SrHf₃As₄ (P6₃/mmc)
functional: r2SCAN
theoretical E_gap: 0.0 eV

C7H7N3O2 (Pc)
functional: r²SCAN+rVV10
CBM effective mass: 2.90 m₀